First-principles data

[LAK] MgZnO2 (space group R3m, no. 160), Li-for-Mg substitution, biaxial ε_∥ = +0.8% in (0001) ({111} in cubic indices), 25% Li: total magnetic moment per cell = 1 μ_B, maximum local spin moment = 0.275 μ_B
[DFT (LDA)] pyrite-type PdSe2: near-Fermi-level density of states (DOS, window half-width ≈ 0.4 eV) = 0.564 states/eV per atom
[AM05] MgZn, (100)-oriented film, t_film ≈ 8 Å, surface ∥ parent {11-20}_hex, In replacing the outermost Mg: near-Fermi-level density of states (DOS, window half-width ≈ 0.2 eV) = 0.333 states/eV per atom
[PBE+D3(BJ)] SbNbS4 (space group P-6m2, no. 187): a-axis lattice constant = 3.421 Å, lattice parameter c = 11.93 Å
[revPBE] SnSiC2 (space group P-4m2, no. 115): largest normal-mode wavenumber at the simulation cell's Brillouin-zone center = 692.6 cm^-1
[RPBE] YTaSi2 (space group Pmc21), (010) surface, 15.9 Å film: theoretical VBM–CBM gap = 0.0 eV
[DFT (r2SCAN)] NaLi6Sc (space group R-3m, no. 166): near-Fermi-level density of states (DOS, window half-width ≈ 0.4 eV) = 0.753 states/eV per atom
[DFT (PBEsol)] SiC (space group P3m1, no. 156): a-axis lattice constant = 3.084 Å, lattice parameter c = 12.62 Å
[PBE+D3(BJ)] HfSeTe (space group P3m1, no. 156), neutral Te vacancy, 27-atom supercell, referenced to the pure elements: formation energy E_f = 2.8 eV
[DFT (r2SCAN)] Os (space group P63/mmc, no. 194), substitutional Co dopant, 1 of 36 replaced: substitution energy = 0.7 eV
[DFT (PBE)] VNbC2 (space group P-6m2, no. 187), neutral Nb vacancy, 36-atom supercell, referenced to the pure elements (remark: doubtful: it includes the strain energy of another functional's geometry): formation energy E_f = 3.6 eV
[DFT (PBEsol)] LiSc (space group P4/mmm, no. 123) (remark: doubtful: the cell and its end members may not have kept one structure): alloy formation energy referenced to the Fm-3m phases of scandium and lithium = 237.9 meV per atom